GaSb (F-43m), recoiling Ga atom, bonded to 4 Sb, 144-atom cell at 0 K, kicked along [-1 -0.72 0.65], 11° from pointing at a bonded neighbour, on a line that passes 0.5 Å from the Sb atom 2.6 Å ahead by r²SCAN molecular dynamics (remark: not checked against measurements; the pseudopotentials are a few % off in the closest collision; from the kinematics of one head-on collision with a free atom) -> minimum Xe ion energy to give the threshold recoil (for any lasting damage) 16.6 eV, minimum electron energy to give the threshold recoil (for any lasting damage) 354 keV
hafnium dioxide, lattice Hf atom given an initial recoil energy, baddeleyite-type monoclinic phase, a < b < c, β = 99°, 7 O neighbours, 192 atoms at 0 K, PKA launched ≈3° from a reversed bond vector (pointing away from that bonded atom), at 16° to the closest bond vector and 68° to the c axis, impact parameter 0.6 Å to the O atom 2.1 Å along the path by r²SCAN molecular dynamics (remark: this method missed its lab check in oxides; from the kinematics of one head-on collision with a free atom) -> minimum Xe ion energy to give the threshold recoil (for any lasting damage) 60.4 eV, minimum electron energy to give the threshold recoil (for any lasting damage) 1760 keV
boron nitride (F-43m), lattice N atom given an initial recoil energy, primary knock-on atom with 4 bonds to boron, 0 K simulation cell of 184 atoms, launched roughly 3° off [110] and 33° from head-on toward a bonded neighbor, launch line passing 0.1 Å from the nitrogen atom 2.5 Å ahead by r²SCAN molecular dynamics (remark: not checked against measurements; from the kinematics of one head-on collision with a free atom) -> minimum Xe ion energy to give the threshold recoil (for any lasting damage) 81.5 eV, minimum electron energy to give the threshold recoil (for any lasting damage) 157 keV
InP (F-43m), recoiling P atom, bonded to 4 In, 144-atom cell at 0 K, kicked along [0.17 -1 0.01], 48° from pointing at a bonded neighbour, on a line that passes 1.7 Å from the In atom 4.6 Å ahead by r²SCAN molecular dynamics (remark: not checked against measurements; from the kinematics of one head-on collision with a free atom) -> minimum Xe ion energy to give the threshold recoil (for any lasting damage) 24.3 eV, minimum electron energy to give the threshold recoil (for any lasting damage) 180 keV
indium gallium zinc oxide, lattice O atom given an initial recoil energy, layered Ga/Zn-ordered phase, axes b < a < c, first shell 1 Ga and 3 In, N = 182, 0 K, initial velocity along [1 -0.25 -0.31], 65° from the nearest neighbour bond, O atom 4.5 Å along the track at 0.7 Å impact parameter by r²SCAN molecular dynamics (remark: this method missed its lab check in oxides; may be off, as a trajectory didn't conserve energy well; may depend on the k-points and the cell's size; from the kinematics of one head-on collision with a free atom) -> minimum Xe ion energy to give the threshold recoil (for any lasting damage) 32.3 eV, minimum electron energy to give the threshold recoil (for any lasting damage) 84.2 keV
GaN (P63mc), recoiling N atom, wurtzite structure, bonded to 4 Ga, 192-atom cell at 0 K, kicked along [0.11 0.08 -0.19 -1], 10° from pointing at a bonded neighbour, on a line that passes 0.3 Å from the Ga atom 1.9 Å ahead by r²SCAN molecular dynamics (remark: not checked against measurements; from the kinematics of one head-on collision with a free atom) -> minimum Xe ion energy to give the threshold recoil (for any lasting damage) 89.3 eV, minimum electron energy to give the threshold recoil (for any lasting damage) 170 keV